Q: What does MACE-MPA-0 (machine-learned potential) give for Ba₂SrReO₆ (I4/m) (remark: doubtful: the cell and its end members may not have kept one structure)?
A: The formation energy referenced to the I4/m phases of Ba₃ReO₆ and Sr₃ReO₆ is -74.52 meV atom⁻¹.

Task: estimate the DFT (r2SCAN) result for a (101)-oriented surface of Zr₂Co₂Sn (P4/mbm) (11.9 Å thick film).
Answer: work function 3.6 eV

Task: estimate the TASK result for chalcopyrite MgSiP₂.
Answer: calculated largest energy gap near the Fermi level 2.155 eV and calculated electronic gap between occupied and empty levels 2.155 eV
When it is measured, the band gap is 2.03 eV (chalcopyrite, 298 K, pseudodirect, E perpendicular to c, photoconductivity).

Task: estimate the DFT (PBEsol) result for FeCo₅Au₂N₂ (I4/mmm).
Answer: crystallographic density D_x 11.84 g/cm³, mean nearest-neighbor separation 2.047 Å, unit cell dimension a 5.343 Å, c lattice constant 7.588 Å, average distance d_avg from Co to the 2 nearest atoms 1.889 Å and average distance d_avg from Fe to the 2 nearest atoms 1.907 Å

Q: What does GFN1-xTB (tight binding) give for TiS (P6̄m2)?
A: The near-Fermi-level density of states (DOS, window half-width ≈ 0.4 eV) is 2.756 states/eV per atom.

Task: estimate the r2SCAN+rVV10 result for an Oᵢ× center in Fr₂NaFeCl₆ (Fm3̄m) (relative to the pure elements, supercell of 30 atoms) (remark: doubtful: it includes the strain energy of another functional's geometry).
Answer: ΔE_f 2.6 eV

Q: What does HSE12 give for Sc₂Ta₃C₄ (C2/m)?
A: The calculated band-gap energy is 0.0 eV.

Q: What does PET-OMat-S (machine-learned potential) give for CdSnBeSe3 (P21/m)?
A: The formation enthalpy is -0.5 eV atom⁻¹.

Task: estimate the DFT (LDA) result for Ta₂CrRu₃ (R3̄m).
Answer: near-Fermi-level density of states (DOS, window half-width ≈ 0.4 eV) 1.025 states/eV per atom

Task: estimate the DFT (LDA) result for a Fe_Co center in Co₄PdSe₈ (I4̄m2) (substitution level 1/8).
Answer: near-Fermi-level density of states (DOS, window half-width ≈ 0.4 eV) 0.694 states/eV per atom, spin polarization P close to the Fermi level -8.31 %, net spin magnetic moment per cell 1.475 Bohr magnetons and maximum atom-resolved spin moment 1.805 Bohr magnetons

Q: What does DFT (r2SCAN) give for a Ti_Y center in YSc₄Hf (Amm2) (substitution level 1/6)?
A: The substitution energy is 0.3 eV.

Task: estimate the DFT (r2SCAN) result for a (001)-oriented surface of Nb₅Ru₆Pd (Immm) (12.7 Å thick film).
Answer: mean nearest-neighbor separation 2.614 Å, distance between the top and bottom atomic planes of the slab 11.15 Å and shortest interatomic distance 2.484 Å